- Mn2Ga2Si (P-3m1): PET-OMat-S (machine-learned potential) Voigt–Reuss–Hill shear modulus 50.31 GPa, Hill-averaged Young's modulus 130.3 GPa, C11 165.7 GPa, C12 93.09 GPa, C13 50.43 GPa, C33 235.7 GPa
- Pd8Zr (I4/mmm, tetragonal): EAM (force field) Voigt–Reuss–Hill shear modulus 34.52 GPa, Hill-averaged Young's modulus 96.29 GPa, C11 215.2 GPa, C12 104.7 GPa, C13 139.9 GPa, C33 172.2 GPa
- Co2Mn2NiPdPt2 (C2/m, monoclinic): PET-OMat-S (machine-learned potential) Voigt–Reuss–Hill shear modulus 96.81 GPa, Hill-averaged Young's modulus 232.0 GPa, Hill-averaged Poisson ratio 0.198, isotropic aggregate V_P 4.569 km/s, polycrystalline transverse sound velocity 2.803 km/s, elastic Debye temperature θ_D 389.8 K
- Cd2CoMn (P4/mmm, tetragonal): PET-OMat-S (machine-learned potential) Voigt–Reuss–Hill shear modulus 27.67 GPa, Hill-averaged Young's modulus 75.37 GPa, C11 111.8 GPa, C12 104.1 GPa, C13 66.15 GPa, C33 125.2 GPa
- Li (I4/mmm): PET-MAD-S 1.6 (machine-learned potential) Voigt–Reuss–Hill shear modulus 8.19 GPa, Hill-averaged Young's modulus 20.51 GPa, C11 29.04 GPa, C12 0.47 GPa, C13 11.46 GPa, C33 19.54 GPa [observed: Li (bcc, Im-3m): Young's modulus = 11.7 GPa; Li (β (bcc, A2), Im-3m): shear modulus = 4.2 GPa]
- AgK5O2Po (P4/mmm, tetragonal): PET-MAD-S 1.6 (machine-learned potential) Voigt–Reuss–Hill shear modulus 10.55 GPa, Hill-averaged Young's modulus 27.52 GPa, C11 43.83 GPa, C12 9.85 GPa, C13 14.04 GPa, C33 48.51 GPa
- Ag3FS3Te (R3m, rhombohedral): DFT (PBEsol) Voigt–Reuss–Hill shear modulus 5.66 GPa, Hill-averaged Young's modulus 16.25 GPa, C11 61.33 GPa, C12 34.86 GPa, C13 35.48 GPa, C33 44.63 GPa
- Hf6SnSi (Pm-3), on the lattice of Hf6WSi: PET-OMAD-S (machine-learned potential) Voigt–Reuss–Hill shear modulus 51.62 GPa, Hill-averaged Young's modulus 136.3 GPa, C11 244.8 GPa, C12 66.82 GPa, C44 35.26 GPa, Hill-averaged Poisson ratio 0.320